## GdYO2 [P63/mmc]
DFT (r2SCAN) results
formation energy: -3.10 eV/atom

## scandium nickel germanide (ScNi2Ge3) [I4/mmm, #139]
DFT (r2SCAN) results
formation energy: -0.49 eV/atom

## lanthanum gold oxide (La4Au2O) [Cmce, #64]
DFT (r2SCAN) results
formation energy: -1.37 eV/atom

## V7ZrCu16Cs8Se32 [P1, #1]
r2SCAN+rVV10 results
formation energy: -0.86 eV/atom

## TiAsTe [Immm, #71]
DFT (r2SCAN) results
formation energy: -0.76 eV/atom

## Mg-Pt compound Mg5Pt3 [C2/m, #12]
DFT (r2SCAN) results
formation energy: -0.75 eV/atom

## strontium orthosilicate (Sr2SiO4) [Pnma, #62]
hybrid DFT (HSE06) results
formation energy: -3.10 eV/atom
experimental value: formation enthalpy = -2270.5 kJ/mol (298 K)

## praseodymium nickel antimonide (Pr12Ni6Sb) [Im-3, #204]
r2SCAN+rVV10 results
formation energy: -0.30 eV/atom